amorphous In-Ga-Zn-O (In:Ga:Zn = 3:1:2), O atom (bonded to 1 In, 2 Ga and 2 Zn; to 1 In, 2 Ga and 1 Zn without the defect; 3.44 Å from the defect) at an O vacancy holding one H (charge -1; as H on metal; the missing O was bonded to 3 In and 1 Zn; nearest metals In at 1.7 Å, In at 2.1 Å, In at 2.5 Å, In at 2.7 Å and Zn at 3.7 Å)
functional: DFT-r2SCAN
remark: not checked against measurements; a learned potential made the glass; it may ionize in a larger cell; metals trap two of the electrons, and in HSE06 such forms are almost never as stable as charge +1; without the cell's charged background, about 0.2 eV higher per unit of positive charge; with the core hole its sign may differ
initial-state O 1s core-level shift (CLS) from the mean O binding energy in the defect-free film: -0.17 eV
initial-state O 1s core-level shift (CLS) from the same atom's binding energy in the pristine structure: 0.00 eV

adsorbed H2S on the NH-terminated TiN(111) surface, with NH groups occupying all of the next N positions, intact molecule, surface coverage 1.08 nm^-2
functional: r2SCAN+rVV10
remark: an idealized termination
adsorbate net charge from Bader analysis: -0.01 e
Φ(with adsorbate) − Φ(without adsorbate): 0.46 eV

the aqueous reaction HBr + Ga(OH)2(NHGa(OH)2(H2O))(H2O) → Ga(OH)2(NH2)(H2O) + GaBr(OH)2(H2O), undissociated molecules at 1 mol/L in pure water, no explicit solvent
functional: ωB97M-V/SMD//B3LYP-D4
remark: checked against only a few measurements
Gibbs free energy of reaction at 25 °C: -84.9 kJ mol⁻¹
electronic energy difference ΔEel (products minus reactants): -73.1 kJ mol⁻¹

hexagonal gallium nitride, Sr on the Ga site, total magnetic moment 2 μB for q = +1 and 1 μB for q = 0
functional: DFT-r2SCAN
remark: one charge would lose its carrier to a band; this method missed its lab check
(0/+) donor level above the valence band: -0.09 eV
(0/+) donor level below the conduction band: 2.46 eV

a-In-Ga-O (cation ratio In:Ga = 1:1), O atom (bonded to 3 Ga; 2.50 Å from the defect) at an O vacancy holding one H (charge +1; as H on metal; the missing O was bonded to 1 In and 2 Ga; nearest metals Ga at 1.8 Å, In at 2.0 Å, Ga at 2.7 Å, Ga at 3.0 Å and In at 3.2 Å)
functional: DFT-r2SCAN
remark: such values missed their lab check; a learned potential made the glass
oxygen-17 quadrupolar coupling C_Q: 4.89 MHz
electric-field-gradient (EFG) asymmetry η: 0.48

removal of one neutral OH fragment from the free GaH2(OH)⁻ ion to leave GaH2⁻
functional: ωB97M-V//ωB97X-D3(BJ)
remark: not checked against measurements
dissociation energy at 0 K: 3.49 eV

clean Cu(111) surface, C atom (bonded to O and Co, and to Cu of the surface; one of 2 alike) of intact adsorbed CoCp(CO)2, surface coverage 1.14 nm⁻²
functional: r2SCAN ΔSCF on r2SCAN+rVV10 geometries
remark: its lab check passed, but had no case like this
C 1s core-level binding energy relative to EF (calibrated against one experimental peak): 285.92 eV

gaseous TaO, name: tantalum monoxide
functional: CCSD(T)//ωB97X-D3(BJ)
remark: not checked against measurements
ionization energy without geometry relaxation: 7.99 eV
adiabatic ionization potential: 8.00 eV

otherwise H-terminated Si(110), band of the antisymmetric deformation of CH3 bonded to Si (2 modes per cell) at the reacting site before the step SiH2CH3* → SiH* + CH4(g) (at two bonded surface atoms (Si-SiH2CH3 and Si-H)), slab model with a cell area of 1.3 nm²
functional: DFT-PBEsol
harmonic band position averaged over modes with intensities as weights: 1378 cm⁻¹

vacuum-separated HfO2 (101) slab containing 8 cation planes and constructed from the non-centrosymmetric orthorhombic structure (space group Pca2_1), polar axis [001], coverage of 2 H2O per 36 Å² on each face, with 1 H⁺ per 36 Å² shifted from the positive face to the negative face
functional: r2SCAN+rVV10
remark: not checked against measurements
average cation Bader charge in cation layer 1 (counted from the positive polar surface): 2.64 e
average cation Bader charge in cation layer 2 (counted from the positive polar surface): 2.66 e
average cation Bader charge in cation layer 3 (counted from the positive polar surface): 2.66 e
average cation Bader charge in cation layer 4 (counted from the positive polar surface): 2.66 e
average cation Bader charge in cation layer 5 (counted from the positive polar surface): 2.66 e
average cation Bader charge in cation layer 6 (counted from the positive polar surface): 2.66 e

Pd2Al3 (P-3m1), interstitial Pd
functional: RPBE
remark: not checked against measurements
effective E_f of the defect in stoichiometric material at 300 °C: 0.50 eV

bixbyite indium oxide (No. 206), In vacancy, at the In site with 6 O neighbors (average distance 2.19 Å), spin moment 1 μB in the 0 charge state and 0 μB in the -1 charge state
functional: DD-r2SCAN
remark: one charge is never the lowest (negative U); the host also self-traps holes; from an extrapolated curve; such barriers missed their lab check, and real ones can be far lower
classical hole-capture energy barrier from the crossing of the configuration-coordinate curves, initial charge -1: 0.25 eV

aqueous conversion of [MoOF3(H2O)2] (distorted octahedral, doublet) to [MoOF3(H2O)] (square pyramidal, doublet), water gained or lost referenced to the liquid
functional: r2SCAN-D4/SMD//B3LYP-D4 with no outer waters
remark: not checked against measurements
standard Gibbs free energy change at 25 °C: 12.8 kJ mol⁻¹

α-cristobalite SiO2(101) with 4.9 single silanols per nm², reaction O-Si(SiCl3)Cl2* + H2O → O-Si(SiCl3)Cl(OH)* + HCl (co-reactant's ligand exchange; following O-H* + Si2Cl6 → O-Si(SiCl3)Cl2* + HCl; the grafted Si is bonded to one O of the surface; SiCl3 = trichlorosilyl), 1.63 nm² cell
functional: rev-vdW-DF2//r2SCAN+rVV10
remark: r2SCAN+rVV10 missed its lab check on barriers
Ea (relative to the adsorbed state): 0.54 eV
TS energy vs. separated reactants: -0.04 eV
reverse barrier height with respect to the products in their adsorbed state: 0.62 eV

sp²-bonded amorphous BN, one Xe atom, energetically preferred site in one glass model, centered 2.71 Å from the nearest atom of the unperturbed network, closest approach Xe–N at 3.07 Å
functional: r2SCAN on r2SCAN+rVV10 geometries
remark: not checked against measurements; the glass is a bond-switching model
solution energy (relative to the free gas, negative if bound): 1.29 eV

single Ga atom on unsupported 1H-phase MoS2 monolayer with a pore left by removing one Mo and its full shell of six S
functional: RPBE on r2SCAN+rVV10 geometries
remark: the same calculation in r2SCAN+rVV10 missed its lab check; the empty opening is metastable
adsorption energy at the most stable site, relative to the isolated atom (positive = bound): 5.45 eV
lowest-energy-site energy with respect to an adatom on the pristine monolayer: -4.69 eV

planar-constrained hexagonal h-ZnO with 75% of the cations replaced by Mg, no applied stress, one SQS realization with cell contents Mg36Zn12O48
functional: DFT-r2SCAN
remark: not checked against measurements
ΔE vs. wurtzite (B4): -41.0 meV per formula unit

the hcp Ru(0001) / 4 atomic planes of Mo2N (fcc metal with ordered N in half of its octahedral holes)(001) / hcp Ru(0001) junction, listed from the bottom up, matched at 17:6:17 surface cells, strained by up to 2.3%, each crystal's close-packed rows turned from the last one's by 4° then 4°
functional: DFT-r2SCAN
remark: an idealized interface
net sheet charge density of the lower Ru (Bader partitioning): -1.6 e/nm²
Q_Bader/A of the Mo2N: 3.2 e/nm²
upper ruthenium net Bader charge per unit area: -1.6 e/nm²

scandium trialuminide (No. 221), unsupported nanowire of diameter 1.73 nm with its axis along [100], made, 56 atoms/cell, cell formula Al42Sc14, 300 K, I ∥ wire axis
functional: PBEsol on rescaled r2SCAN geometries
remark: not checked against measurements
Sharvin conductance at a Fermi-level offset of -0.2 eV: 10.6 G₀
Sharvin conductance at a Fermi-level offset of -0.1 eV: 10.3 G₀
Sharvin conductance at a Fermi-level offset of +0.1 eV: 9.64 G₀
Sharvin conductance at a Fermi-level offset of +0.2 eV: 11.3 G₀

wurtzite-structure GaN with 33.3% of its cation sites occupied by Gd, (0001) layer biaxially strained by -3%, one Ga32Gd16N48 quasirandom cell, no configurational averaging
functional: DFT-PBEsol
remark: the same calculation in r2SCAN+rVV10 missed its lab check
ε∞ perpendicular to c: 6.82
ε∞,∥: 6.92

gaseous MnH(CO)3⁻, doublet, anion of: tricarbonylhydridomanganese
functional: ωB97X-D3(BJ)
zero-point energy EZP: 0.804 eV
lowest harmonic vibrational frequency: 67 cm⁻¹
ω_max (harmonic): 2051 cm⁻¹

hexagonal lanthanum oxide, H in an interstitial position complexed with N on the O site, charge 0, on the O site with 6 La at 2.73 Å, atom: N with 1 H at 1.02 Å, 6 La at 2.68 to 2.88 Å and 6 O at 3.11 to 3.18 Å, part of the defect
functional: r2SCAN ΔSCF
remark: such values missed their lab check
N 1s core-level binding energy shift relative to substitutional N on the O site in charge state -1: 1.58 eV
initial-state contribution to the N 1s core-level shift relative to substitutional N on the O site in charge state -1: 1.08 eV
final-state relaxation contribution to the N 1s BE shift (reference: N on the O sublattice at charge -1): 0.50 eV

the gas-phase ion-pair formation e⁻ + IF2 → IF⁺ + F⁻ + e⁻
functional: B2GP-PLYP-D3(BJ)//ωB97X-D3(BJ)
remark: not checked against measurements
0 K thermochemical limit for the reaction: 9.08 eV

CH2C(CH)C(CH2)CH2 adsorbed on Ru/Si-terminated CsCl-type RuSi(110)
functional: rev-vdW-DF2
q_ads (Bader): -1.59 e
adsorbate-induced work function change, one adsorbate per 0.97 nm²: -0.91 eV
maximum harmonic vibrational wavenumber of the adsorbate: 3097 cm⁻¹

beta-silicon nitride (No. 176), Sb on the N site, at the N site with 3 Si neighbors (average distance 1.74 Å), spin moment 1 μB in the -3 charge state and 0 μB in the -4 charge state
functional: DFT-HSE06
remark: it has rearranged away from the named sites; one charge is never the lowest (negative U); an unsure charge correction
mass-weighted lattice relaxation ΔQ between the -3 and -4 charge states: 3.77 amu^½ Å
maximum atomic displacement between charge states -3 and -4: 0.28 Å

isolated Ti atom on defective free-standing ML 1T-PtSe2 (one V_Se, upper Se sublayer)
functional: rev-vdW-DF2 on r2SCAN+rVV10 geometries
remark: the same calculation in r2SCAN+rVV10 missed its lab check
ETS − E_free atom for penetration through the sheet: -3.60 eV

aqueous cleavage of the Si-H bond of Si(OSiH3)3-H (a cluster model of silicon's native oxide) by HO2⁻ (keeping its O-O bond), microsolvated by 3 extra waters, 1 mol/L etchant, associative route
functional: PBE0-D3(BJ)/SMD//B3LYP-D4
remark: this method missed its lab check; the change with temperature is unreliable
base-10 logarithm of the per-bond Eyring rate in s⁻¹ at 80 °C and an etchant concentration of 1 mol L⁻¹: 4.5

short-circuited ZrB2(0001)/Al0.75Sc0.25N(0001)/ZrB2(0001) capacitor with a wurtzite film and Zr-terminated electrodes, 8 cation planes thick, ordered alloy with zigzag chains of the rarer cation, AlB2-type ZrB2 strained to fit the film, abrupt single-domain model, planes counted from the interface that the polarization points away from
functional: r2SCAN+rVV10
remark: not checked against measurements
average cation Bader charge in cation layer 1: 2.21 e
average cation Bader charge in cation layer 2: 2.26 e
average cation Bader charge in cation layer 3: 2.26 e
average cation Bader charge in cation layer 4: 2.26 e
average cation Bader charge in cation layer 5: 2.26 e
average cation Bader charge in cation layer 6: 2.27 e

clean Co(0001) surface, bis(dimethylamino)dimethylsilane adsorbed, 0.84 nm² periodic slab model
functional: optB88-vdW//r2SCAN+rVV10
remark: not checked against measurements; crowded by its periodic images
molecular adsorption energy, E(surface + molecule) − E(surface) − E(molecule): -1.23 eV

amorphous In-Ga-Zn-O (In:Ga:Zn = 1:3:2), O atom (bonded to 1 In and 2 Ga at 1.84 to 2.17 Å), undefected host, quenched structure no. 7
functional: DFT-r2SCAN
remark: such values missed their lab check; a learned potential made the glass
oxygen-17 quadrupolar coupling C_Q: 5.26 MHz
electric-field-gradient (EFG) asymmetry η: 0.10

CH adsorbed on Ru(0001) already carrying 3.9 O adatoms per square nanometre, periodic surface cell of 1.02 square nanometres
functional: rev-vdW-DF2
q_ads (Bader): -0.41 e
change in surface work function after adsorption: -0.09 eV
maximum harmonic vibrational wavenumber of the adsorbate: 2979 cm⁻¹

reaction Ir(CH2CHCH2)3(g) + AlCl3(g) + 3 H2(g) → IrAl(s) + 9/2 C2H4(g) + 3 HCl(g)
functional: rev-vdW-DF2
remark: this method missed its lab check, putting depositions too far uphill
ΔE_rxn (electronic): 0.99 eV
Gibbs reaction energy at 200 °C, all gases at 1 bar each: -1.08 eV
Gibbs reaction energy at 300 °C, all gases at 1 bar each: -1.52 eV
Gibbs reaction energy at 400 °C, all gases at 1 bar each: -1.96 eV